1. non-crystalline In-Zn oxide of metal composition In:Zn = 2:1, O atom (bonded to 1 In and 2 Zn; 3.78 Å from the defect) at interstitial H (charge +1; as a hydroxyl; nearest metals Zn at 2.3 Å, In at 2.6 Å, In at 2.7 Å, In at 2.7 Å and In at 2.8 Å): DFT-r2SCAN (remark: such values missed their lab check; a learned potential made the glass; the structure isn't a minimum in HSE06) oxygen-17 quadrupolar coupling C_Q 4.48 MHz, asymmetry parameter of the nuclear quadrupole interaction 0.17
2. hydroxylated α-Al2O3(0001) (15.3 bridging OH nm⁻²), reaction O-H* + Sn(tBu)(NMe2)3 → O-Sn(tBu)(NMe2)2* + HNMe2 (first ligand exchange), in-plane supercell area of 1.37 nm²: r²SCAN+rVV10 (remark: not checked against measurements; includes a rearrangement after desorption; other bonds change too) desorption energy of the gas-phase product -0.90 eV